Calculated properties

With DFT (r2SCAN), we obtain for the $\mathrm{F_{O}}$–$\mathrm{Zr_{Hf}}$ complex in HfO$_{2}$ [#29] (minimum-energy configuration at every charge state) (remark: the supercell may bias an open shell's anisotropy; not checked against measurements) a biaxial strain coefficient of the formation energy, (001) plane, tensile strain positive, charge state q = 0 of -45 meV/% and a dE_f/dε (uniaxial stress ∥ [100], tensile ε > 0, q = 0) of 3 meV/%.
Calculations on Al on Zn's site with added H near the interface of amorphous Al2O3 on ZnO(11-20) (located in ZnO, interface 1 at a distance of 2.3 Å) with hybrid DFT (HSE06) (remark: one site in one model; not checked against measurements) yield an E$_{bind}$(H) (relative to the isolated atom, ε$_{F}$ at the VBM of ZnO, positive if exothermic) of 4.34 eV, a H removal energy referenced to the free atom at E$_{F}$ = (E$_{c}$ + E$_{v}$)/2 of ZnO (positive if bound) of 3.08 eV and a binding energy with respect to free atomic hydrogen for a Fermi level at the ZnO conduction-band edge (positive means favourable) of 1.82 eV.